| Compound | Symmetry | Case | Functional | Result |
|---|---|---|---|---|
| CsFeMo2O8 | P-3 | at 300 K | r2SCAN+U | intragrain lattice thermal conductivity along a for a grain size of 100 nm 1.6 W/m-K; κ_L along b in a single 100 nm grain 1.6 W/m-K; lattice thermal conductivity along the c axis within a single 100 nm grain 0.49 W/m-K |
| Ca4TbO(BO3)3 | Cm | at 300 K | DFT-r2SCAN | lattice thermal conductivity along the c axis within a single 100 nm grain 1.9 W/m-K |
| Ba(SCN)Cl | P21/m | at 300 K | DFT-r2SCAN | κ_L along b in a single 100 nm grain 1.3 W/m-K |
| DyNi(SO4)(OH)3 | Pnma | at 300 K | r2SCAN+U | lattice thermal conductivity along the c axis within a single 100 nm grain 0.93 W/m-K |
| KNaAl2O(AsO4)2 | Pnma | at 300 K | DFT-r2SCAN | lattice thermal conductivity along the c axis within a single 100 nm grain 0.66 W/m-K |
| LiLa(CO3)2 | C2/c | at 600 K | DFT-r2SCAN | intragrain lattice thermal conductivity along a for a grain size of 100 nm 1.7 W/m-K; κ_L along b in a single 100 nm grain 1.2 W/m-K; lattice thermal conductivity along the c axis within a single 100 nm grain 1.3 W/m-K |
| K3Lu(PO4)2 | P21/m | at 300 K | DFT-r2SCAN | intragrain lattice thermal conductivity along a for a grain size of 100 nm 0.71 W/m-K; κ_L along b in a single 100 nm grain 1.4 W/m-K; lattice thermal conductivity along the c axis within a single 100 nm grain 0.98 W/m-K |
| RbVO(PO4) | P212121 | at 600 K | r2SCAN+U | intragrain lattice thermal conductivity along a for a grain size of 100 nm 0.80 W/m-K |
| LuP3O9 | Cc | at 300 K | DFT-r2SCAN | intragrain lattice thermal conductivity along a for a grain size of 100 nm 1.1 W/m-K; κ_L along b in a single 100 nm grain 0.99 W/m-K; lattice thermal conductivity along the c axis within a single 100 nm grain 1.2 W/m-K |
| LiH2PO4 | Pna21 | at 300 K | DFT-r2SCAN | intragrain lattice thermal conductivity along a for a grain size of 100 nm 2.2 W/m-K; κ_L along b in a single 100 nm grain 2.7 W/m-K; lattice thermal conductivity along the c axis within a single 100 nm grain 2.7 W/m-K |
| C4H4Li2O6 | C2221 | at 300 K | r2SCAN+rVV10 | intragrain lattice thermal conductivity along a for a grain size of 100 nm 3.8 W/m-K; lattice thermal conductivity along the c axis within a single 100 nm grain 1.8 W/m-K |
| alpha-Cu2P2O7 | - | at 300 K | DFT-r2SCAN | intragrain lattice thermal conductivity along a for a grain size of 100 nm 2.0 W/m-K; κ_L along b in a single 100 nm grain 3.7 W/m-K; lattice thermal conductivity along the c axis within a single 100 nm grain 2.7 W/m-K |